With DFT-r2SCAN, we obtain for an In atom (with a share of the trapped electrons; neighbours O at 2.20, 2.26, 2.30 and 2.33 Å; nearest metal Zn at 2.67 Å; 1.78 Å from the defect) at an O vacancy holding one H (charge -1; as H on metal; the missing O was bonded to 1 In, 1 Ga and 1 Zn; nearest metals In at 1.8 Å, Zn at 1.9 Å, Ga at 2.1 Å, In at 2.7 Å and In at 3.5 Å) in amorphous form of InGaZnO<sub>4</sub> (remark: not checked against measurements; a learned potential made the glass; it may ionize in a larger cell; metals trap two of the electrons, and in HSE06 such forms are almost never as stable as charge +1; without the cell's charged background, about 0.2 eV higher per unit of positive charge; with the core hole its sign may differ) a ΔE<sub>B</sub>(In 1s, initial state) with respect to the pristine-film In average of 0.32 eV and an initial-state In 1s core-level binding energy shift relative to the same atom in the defect-free structure of -0.15 eV.

With transition-state theory on HSE06-D3(BJ)//r²SCAN+rVV10, we obtain for the reaction O-Hf(C5H5)(NMe2)2* + H → O-Hf(C5H5)(NMe2)(NMeCH2)* + H2 (hydrogen abstraction by a radical; following O-H* + HfCp(NMe2)3 → O-Hf(C5H5)(NMe2)2* + HNMe2; the grafted Hf is bonded to one O of the surface) on α-cristobalite SiO2(101) with 4.9 single silanols per nm² (1.63 nm² cell) (remark: not checked against measurements) a base-10 logarithm of the per-site rate (s⁻¹, per free site) of barrier crossing from the gas at 1 Torr and 100 °C of 5.1, a base-10 logarithm of the per-site rate (s⁻¹, per free site) of barrier crossing from the gas at 1 Torr and 200 °C of 5.1, a base-10 logarithm of the per-site rate (s⁻¹, per free site) of barrier crossing from the gas at 1 Torr and 300 °C of 5.2 and a base-10 logarithm of the per-site rate (s⁻¹, per free site) of barrier crossing from the gas at 1 Torr and 400 °C of 5.2.